Calculated properties

Formula  Symmetry  Functional  Debye temperature ΘD from the average sound velocity [K]
Al3PbSr2Ge3H3  R3  DFT-PBEsol  334.6